Calculated properties

compound  space group  case  method  remark  result
Al$_4$Zr$_2$C$_5$ (aluminum zirconium carbide)  C2/m, no. 12  Co$_{Al}$ (site 2 of 2), 1 out of 12  r²SCAN  -  lattice constant a 5.797 Å; lattice constant b 3.347 Å; lattice constant c 13.70 Å; mean distance from the doped site to its 4 nearest neighbours 2.050 Å; change in volume per atom -0.533 %
Ir-Rh compound Ir$_2$Rh  P$\bar{3}$m1, no. 164  (0001)-oriented surface, 6.6 Å thick layer  HSE  -  density of states within about 0.2 eV of the Fermi level 0.743 states/eV per atom
CdSnHg2Se4  Pmn21  (110) surface, 11.4 Å film  r²SCAN  -  electron affinity 3.8 eV
sinoite (Si$_2$N$_2$O)  -  Mo$_{Si}$, 1 out of 24  r2SCANh  -  calculated widest gap near the Fermi level 2.912 eV; calculated gap between filled and empty levels 2.912 eV; net spin moment of the cell 2 μB; largest spin moment on one atom 1.071 μB
Y2FeNiGe4  Amm2  (010) surface, 6.1 Å film  r²SCAN  doubtful: the cells may differ in a second way, such as a distortion that only some of them made, so their differences needn't come from the stated change  surface energy 1.2 J/m²
zircon ScVO$_4$  -  Nb$_{Sc}$, 1 out of 6  vdW-DF3-opt1  -  substitution energy 3.7 eV
BiTeCl  P6$_3$mc, no. 186  2D sheet, 2 monolayers  rev-vdW-DF2  doubtful  ionization potential 5.2 eV
Cd$_3$SnS$_4$ (cadmium tin sulfide)  P4/mmm, no. 123  neutral Va$_{Cd}$ (site 2 of 2), 32-atom supercell  LDA  -  density of states within about 0.4 eV of the Fermi level 0.212 states/eV per atom
Sc-Zr-Zn compound ScZr$_5$Zn$_4$  P4/mmm, no. 123  Hg$_{Zn}$ (site 1 of 2), 1 out of 16  GGA-PBEsol  doubtful: it relaxed to a cell whose proportions differ from the given one's by over 8%  density of states within about 0.4 eV of the Fermi level 0.891 states/eV per atom
Pt$_3$Ni$_5$GeSi$_3$  Pm, no. 6  neutral Va$_{Si}$ (next to 6 Ni and 3 Pt), 24-atom supercell  GGA-PBEsol  -  density of states within about 0.4 eV of the Fermi level 0.519 states/eV per atom
Sc$_4$ZnN$_3$ (scandium zinc nitride)  P6$_3$/mmc, no. 194  C$_{N}$ (site 2 of 2), dopant: C, 16.7%  r²SCAN  -  lattice constant a 3.210 Å; lattice constant c 24.97 Å; mean distance from the doped site to its 6 nearest neighbours 2.248 Å; change in volume per atom 2.542 %
Ca-Au-Zn compound CaAuZn$_3$  Cmcm, no. 63  (110)-oriented surface, 20.5 Å thick layer  vdW-DF3-opt2  -  density of states within about 0.2 eV of the Fermi level 0.477 states/eV per atom
InGa6P5As2  R3m  neutral Ga vacancy (site 1 of 6), 42-atom cell, from the pure elements  r2SCAN+D3(BJ)  -  formation energy 4.8 eV
InGaCrAlO6  R3  -  r²SCAN  -  formation energy -2.4 eV per atom
Mg2ZnN2  C2/m  -  GGA-PBEsol  -  bulk modulus 93 GPa
Zr2TiS6  -  neutral Zr vacancy in a sheet, 27-atom cell, from the pure elements  LDA  doubtful: it includes the strain energy of another functional's geometry  formation energy 6.4 eV